Simulation summary

Q: What does LDA give for LuNi3Si2 [P6/mmm] (+1.5% equibiaxial strain in (0001))?
A: The DOS near E_F (about ±0.2 eV) is 0.642 states/eV per atom.

Q: What does PBEsol give for Mn6NiAs2 [P-62m] (remark: doubtful)?
A: The net magnetic moment μ is 0.22 μB per atom.

Q: What does PBEsol+SOC give for La2Ru3CoZn4 [P-4m2]?
A: The DOS near E_F (about ±0.2 eV) is 1.131 states/eV per atom, the maximum local spin moment is 1.000 μB and the maximum absolute local orbital moment is 0.108 μB.

Q: What does BLYP give for PdCoSn6 [R-3]?
A: The DOS near E_F (about ±0.2 eV) is 0.647 states/eV per atom.